Computed values

Compound  Space group  System  Functional  Near-Fermi-level density of states (DOS, window half-width ≈ 0.2 eV) [states/eV per atom]
WOBr3  C2/m  -2% uniaxial strain along [100]  OFR2  0.920